tetragonal Mg3Sc2Au2Zn in P-4m2, mercury substituting for zinc (HgZn), substitution level 1/4 by r2SCAN+rVV10 → ΔE_sub -0.17 eV
trigonal sodium hexafluoroiridate(IV) (Na2IrF6) in P-31m, neutral vacant fluorine site (VF), 27-site supercell by HSE06 (remark: doubtful) → computed largest gap near EF 1.550 eV
Y4Zr2As5P in Cm by MACE-MPA-0 (machine-learned potential) → V/N 22.7 A^3/atom
orthorhombic HfW2TiO8 in Imm2 by GGA-PBEsol → K0 251 GPa
rhombohedral RbK2Cu3As2 in R-3m, phosphorus substituting for arsenic (PAs), substitution level 1/8 by WC (remark: doubtful: it includes the strain energy of another functional's geometry) → ΔE_sub -0.18 eV
rhombohedral Al2B4N5P in R3, atomically thin sheet, 2-layer by PET-MAD-S 1.6+D3(BJ) (machine-learned potential) → energy of cleavage 0.40 J/m²
trigonal CoPdNi2(11-20) surface in P3m1, film 6.4 angstroms in thickness by HSE06 → computed band gap 0.00 eV
monoclinic strontium iron niobate (Sr2FeNbO6) in P21/c, (010) surface plane, film 11.1 angstroms in thickness by GAM (remark: not the ground state; doubtful: it includes the strain energy of another functional's geometry) → specific surface energy 0.72 J/m²
monoclinic Al2Ge2O7(001) surface in C2/c, film 13.7 angstroms in thickness by HSE06@PBE → E_vac − E_VBM 9.19 eV
tetragonal Zr2ZnPd8Ag in I4mm, dopants far apart by HSE06 → electronic DOS in a window of about ±0.4 eV centered on the Fermi energy 0.154 states/eV per atom
orthorhombic calcium stannate (CaSnO3) in Pnma, lead substituting for tin (PbSn), substitution level 1/8 by DD-r2SCANH → computed largest gap near EF 4.797 eV, computed occupied-unoccupied gap 4.797 eV; vs measured: undoped CaSnO3 (perovskite, Pnma): optical gap = 4.44 eV
Hf5ZrCo4 in P4/mmm, (110) surface, 8.9 Å film by GGA-PBEsol → magnetic moment 0.00 μB per atom
rhombohedral LaRhCuZn in R3m, neutral antisite rhodium on the lanthanum sublattice (RhLa), 32-atom host supercell, chemical potentials taken from the elemental phases by PET-OMAD-S (machine-learned potential) → formation energy E_f 2.63 eV
2H-tungsten ditelluride in P63/mmc by rVV10 → elastic modulus C44 17.28 GPa, ν (Hill average) 0.213
monoclinic ScCuSnS3 in P21/m by HSE06 → computed largest gap near EF 1.585 eV, computed occupied-unoccupied gap 1.585 eV
cubic nickel diantimonide (NiSb2) in Pa-3, neutral boron interstitial (B_i), 24-site supercell by N12 → electronic DOS in a window of about ±0.4 eV centered on the Fermi energy 0.416 states/eV per atom
monoclinic AgCrO3F in C2/m by rVV10 → Voigt–Reuss–Hill shear modulus 5.83 GPa, isotropic Young's modulus in the Voigt–Reuss–Hill (VRH) scheme 16.14 GPa, ν (Hill average) 0.384
tetragonal BaRhIrSn2 in P4/nmm by r²SCAN → V/N 23.3 A^3/atom
rhombohedral Y8GaP3Se4 in R-3m by r2SCAN+D3(BJ)-ATM → electronic DOS in a window of about ±0.4 eV centered on the Fermi energy 0.270 states/eV per atom
hexagonal perovskite barium nickelate(11-20) surface, film 11.2 angstroms in thickness by MACE-MPA-0+D3(BJ) (machine-learned potential) → specific surface energy 1.23 J/m²
monoclinic Cd2Hg8Se3S5Te2 in C2 by LDA (remark: doubtful: it includes the strain energy of another functional's geometry) → enthalpy of mixing ΔH_mix from the I-4m2 end members CdHg4Se4Te and CdHg4S4Te 8.276 meV per atom
Be26AsTe27 in F-43m by OFR2 (remark: doubtful) → highest spin moment of any atom 0.102 Bohr magnetons
powellite (calcium molybdate), tantalum substituting for molybdenum (TaMo), substitution level 1/8 by LDA (remark: doubtful: it includes the strain energy of another functional's geometry) → ΔE_sub 0.09 eV
cubic K4ICl3 in Pm-3m by GGA-PBEsol → ⟨ε∞⟩ 2.510, isotropically averaged refractive index n(λ → ∞) 1.584, refractive index difference ne − no 0.000